Calculated properties

Zn2AlGa3Se4S4 (#16) was studied in HSE06, where its computed E_gap equals 2.64 eV.
The (110) surface of Ta9Nb2 (C2/m) (8.9 Å film) was studied in rev-vdW-DF2, where its computed E_gap equals 0.00 eV.
Sc4Se3S3 (C2/m) was studied in vdW-DF-cx, where its computed E_gap equals 1.35 eV.
TiNb2As (#82) was studied in PBEsol, where its computed E_gap equals 0.00 eV.